{"formula": "Ti6RhGa", "sg": "P4/mmm", "xc": "DFT (r2SCAN)", "magnetization M [Bohr magnetons per atom]": 0.76}
{"formula": "Ca2 O4 Ru1", "sg": "P21/c", "xc": "DFT (r2SCAN)", "enthalpy of formation [eV/atom]": -2.38}
{"formula": "La1 Nd1 O3", "sg": "P3m1", "xc": "hybrid DFT (HSE06)", "remark": "4f levels left out", "theoretical E_g^dir [eV]": 5.54}
{"formula": "Ca2 O7 Pt2", "sg": "Fd-3m", "xc": "DFT (r2SCAN)", "shear modulus μ [GPa]": 73, "E-modulus [GPa]": 190}
{"formula": "Cd3 K2 Te4", "sg": "P-3m1", "case": "neutral Cd vacancy", "xc": "r2SCAN+rVV10", "change in total cell magnetization due to one vacancy [μB]": 0.00}
{"formula": "O6 Pt1 Sr2 Ti1", "sg": "P21/c", "xc": "hybrid DFT (HSE06)", "theoretical energy band gap [eV]": 2.65}
{"formula": "W4CoNiB4", "sg": "Pmmm", "case": "(100) surface, no spin", "xc": "DFT (r2SCAN)", "E_surf [J m⁻²]": 3.74}
{"formula": "In1 Nd2 Ni2(010)", "sg": "Cmmm", "xc": "DFT (r2SCAN)", "remark": "on the Nd side of (010), with the saddle 0.13 eV below the gas", "ΔE‡_diss from N2(g) (r²SCAN) [eV]": 0.00}